Simulation summary

Compound, Space group, System, measured, Theory, Remark, Computed energy band gap [eV]
Cd3Hg2O6Zn, "C2/c, no. 15", -, -, HSE, -, 1.92
YTaN2, P3m1, P3m1 order with 12% unlike pairs, -, GGA-PBEsol, -, 0.00
Al4MnPd2, "R-3m, no. 166", non-spin-polarized, -, HISS, -, 0.00
CaCd3O4, "Cmmm, no. 65", "biaxial ε_∥ = +1%, (001) plane", -, HSE, -, 1.54
Al2AuCo2FeTi2, "P-4m2, no. 115", "biaxial ε_∥ = -1.5%, (001) plane", -, r²SCAN, -, 0.00
Ba2CdO6U, "Fm-3m, no. 225", -, -, PBE0-1/3, -, 5.44
La3Mg2Sn, "Cmmm, no. 65", +2.4% [010] uniaxial strain, -, HSE, -, 0.00
α-tetrathiafulvalene (C6H4S4), P21/c, at 8 GPa, -, HSE06+D3(BJ), -, 1.50
antifluorite ORb2, -, 0.5 GPa, -, HSE, -, 2.71
N2Pt, "Pa-3, no. 205", "+1.6% (001) biaxial strain, out-of-plane dimension fixed", -, HISS, -, 2.99
Pd5SiV, "P4/mmm, no. 123", -, -, GGA-PBEsol, -, 0.00
MnCo2Sn, Fm-3m, +1% biaxial strain in the (111) plane, -, HSE, -, 0.00
AlMn2S8V3, "R-3m, no. 166", -, -, PBEsol+DMFT, -, 0.00
BaBiCaO6Sn, "F-43m, no. 216", 9 GPa, -, r²SCAN, -, 0.00
ordered InGaSn0.5Ge0.5Se3, "Amm2, no. 38", -, -, HSE, -, 0.00
beta-O7Si2Y2, -, -, -, MS2, -, 5.19
O3Sn2Zn, "P21/m, no. 11", -, -, HSE, -, 1.31
X2-O5Sc2Si, -, "biaxial ε_∥ = -0.75%, (001) plane", -, GGA-PBEsol, -, 4.64
BP, P42/mnm, -, "BP (zinc blende, F-43m): band gap = 2.0 eV", HSE, -, 1.05
AgAl7, "Fm-3m, no. 225", -, -, DFT-LDA, -, 0.00
ordered Y2Ga0.5In0.5N3, "C2/m, no. 12", -, -, HSE, -, 2.20
BBaCaO6Ru, "F-43m, no. 216", -, -, PBEsol+DMFT, not the ground state, 0.80
Zr2NiS4, Cm, "-4.5% uniaxial strain along [010], other dimensions held", -, GFN1-xTB (tight binding), doubtful: it relaxed to a cell whose proportions differ from the given one's by over 8%, 0.34
Bi2Pb7, "P-31m, no. 162", "biaxial ε_∥ = -0.8%, (0001) plane", -, r2SCAN+SOC, -, 0.00